## Tl$_{3}$CuNb$_{2}$Se$_{12}$ [P2$_{1}$/c]
r2SCAN, corrected for spin-orbit coupling results
theoretical minimum direct band gap: 1.19 eV